Simulation summary

| Crystal | Space group | Case | Method | Remark | Result | experimental value |
|---|---|---|---|---|---|---|
| Fe2 Ge2 La1 Si4 Y1 | Amm2, No. 38 | - | DFT-PBEsol | - | heat of formation -0.66 eV/atom | - |
| CsRbTe2 | Pmc21 | - | SCAN+rVV10 | - | atomic volume 41.8 Å³/atom | - |
| MoWS2Se2 | Cm | - | r2SCAN+D3(BJ) | - | atomic volume 19.2 Å³/atom | - |
| MgCdTe2 | P-4m2 | - | DFT-PBEsol | without LO-TO splitting | highest-frequency Γ mode without LO–TO splitting 255 cm-1 | - |
| kesterite Ag2ZnSnS4 | - | at 8 GPa | LC-ωPBE | - | calculated energy gap 6.88 eV | - |
| Al1 Mo1 Rh6 | P4/mmm, No. 123 | - | hybrid DFT (HSE06) | - | heat of formation -0.53 eV/atom | - |
| Ag1 In1 Sc2 | Fm-3m, No. 225 | - | r2SCAN+SOC | - | heat of formation -0.45 eV/atom | - |
| Ge1 La1 P1 Pd1 | P4/nmm, No. 129 | - | DFT (r2SCAN) | - | phonon-limited in-plane resistivity ρab at 300 K 32.61 μΩ-cm; c-axis electron-phonon resistivity at 300 K 128.0 μΩ-cm; λep 0.482; electron mean free path λ (300 K) 4.519 nm | - |
| zinc-blende BP | - | - | DFT-PBEsol | - | isotropic average of the lattice thermal conductivity tensor at 300 K 501.6 W/m-K; directionally averaged lattice thermal conductivity at 300 K without isotope scattering 562.0 W/m-K | thermal conductivity 4.6 W/(cm K), or 460 W/(m K) (zincblende) |
| MgZnO2 | P-6m2 | at 4.5 GPa | PET-OMat-S (machine-learned potential) | - | isotropic average of the lattice thermal conductivity tensor at 300 K 29.72 W/m-K; lattice contribution to the thermal conductivity normal to the c axis at 300 K 23.39 W/m-K; κL,c(300 K) 42.37 W/m-K; directionally averaged lattice thermal conductivity at 300 K without isotope scattering 31.12 W/m-K | - |
| ordered Ge0.125Si0.875 | Cm, No. 8 | -1.6% biaxial strain in the (001) plane | GFN1-xTB (tight binding) | without LO-TO splitting | highest-frequency Γ mode without LO–TO splitting 461 cm-1 | - |
| zinc-blende BeS | F-43m, No. 216 | -2% uniaxial strain along [001] | PBEsol on HSE06 bands + SOC | - | one-third of the trace of the electron mobility tensor at 300 K 624.6 cm²/(V s); electron mobility μe in the loading direction at T = 300 K 307.9 cm²/(V s); μn (⊥ stress, avg., 300 K) 782.9 cm²/(V s); one-third of the trace of the hole mobility tensor at 300 K 224.9 cm²/(V s); μh along the stress axis at 300 K 232.2 cm²/(V s); average hole mobility perpendicular to the stress at 300 K 221.2 cm²/(V s) | - |
| Be1 Hg2 Te3 | Cmc21, No. 36 | - | DFT (r2SCAN) | - | calculated energy gap 0.77 eV | - |
| Ru2Ga2Ge | P-3m1 | - | DFT-PBEsol | - | atomic volume 15.3 Å³/atom | - |
| fluorite-type CoSi2 | Fm-3m, No. 225 | +3% biaxial strain in the (110) plane, other dimensions held | DFT (r2SCAN) | - | electronic density of states near the Fermi level (within about 0.2 eV) 0.350 states/eV per atom; average Fermi velocity 7.363 10⁵ m/s; directionally averaged bare plasma frequency 6.268 eV; ρ × λ (directional average) 9.706 10⁻¹⁶ Ω m²; E_strained − E_unstrained 29.45 meV per atom; average in-plane normal stress (+ tensile, − compressive) 11.59 GPa | unstrained CoSi2 (Fm-3m): plasma energy 5.8 eV (optical) |
| As1 Ba1 Fe2 P1 | I4mm, No. 107 | +1.5% uniaxial strain along [100] | DFT (r2SCAN) | - | atomic volume 18.7 Å³/atom | - |
| K3Rh3TeSe5 | Cm | - | DFT (r2SCAN) | doubtful | hole effective mass mh* harmonically averaged over directions 1.321 m₀ | - |
| Nb1 Ta2 W5 | I4/mmm, No. 139 | - | DFT (r2SCAN) | - | heat of formation -0.08 eV/atom | - |
| Nb1 Ni1 | P4/mmm, No. 123 | - | hybrid DFT (HSE06) | - | lowest zone-center optical phonon frequency (negative if imaginary) 183.1 cm-1 | - |
| CsLiCdS2 | P3m1 | - | DFT-PBEsol | - | elastic stiffness coefficient c13 21.02 GPa; elastic stiffness coefficient c33 69.82 GPa; elastic stiffness coefficient c44 21.57 GPa; Poisson's ratio (Voigt–Reuss–Hill average) 0.268; longitudinal sound velocity vl (polycrystalline) 3.847 km/s; isotropic aggregate VS 2.167 km/s | - |
| Be4 K1 Sb3 | P4/mmm, No. 123 | - | hybrid DFT (HSE06) | - | conduction-band effective mass 0.15 m₀ | - |
| Cl1 In1 S2 Sr1 | C2/m, No. 12 | - | DFT (r2SCAN) | - | atomic volume 28.1 Å³/atom | - |
| Co4 Cr3 Ge2 | P-3m1, No. 164 | - | PET-OMat-S (machine-learned potential) | - | elastic stiffness coefficient c44 54.47 GPa; Poisson's ratio (Voigt–Reuss–Hill average) 0.354; longitudinal sound velocity vl (polycrystalline) 5.442 km/s; isotropic aggregate VS 2.585 km/s; Debye temperature derived from elastic moduli 379.6 K | - |
| Pt5Ga | Cmmm | - | DFT (r2SCAN) | - | atomic volume 15.1 Å³/atom | - |
| In1 Sb1 Se3 | Cmc21, No. 36 | - | DFT (LDA) | - | heat of formation -0.36 eV/atom | - |
| Rb3LaCl6 | R-3 | - | hybrid DFT (HSE06) | - | atomic volume 39.0 Å³/atom | - |
| Al1 As2 Ga2 In1 N2 | Cm, No. 8 | - | DFT (r2SCAN) | - | ρ 5.584 g/cm³; average nearest-neighbor distance 2.099 Å; lattice constant a 12.28 Å; b 3.599 Å; unit-cell parameter c 6.334 Å; interaxial angle β in the conventional cell 102.7 ° | - |
| Ag2 Mg1 S4 Si1 | I-42m, No. 121 | - | r2SCAN+D3(BJ) | - | static relative permittivity 7.6 | - |
| Cr1 F6 Ni1 | R-3, No. 148 | on the lattice of NiMoF6 | r2SCAN+SOC | - | maximum local spin moment 1.909 μ_B; maximum absolute site-resolved orbital moment m_orb 0.091 μ_B | - |
| BaSrFe2C6 | Fm-3m | - | WC | - | magnetic moment per atom 0.47 μ_B/atom | - |
| Au2 Mg1 Y1 Zn2 | P-3m1, No. 164 | - | vdW-DF-C09 | - | atomic volume 18.2 Å³/atom | - |
| SnV3C2Ge2 | Pmm2 | - | SOGGA | - | magnetic moment per atom 0.15 μ_B/atom | - |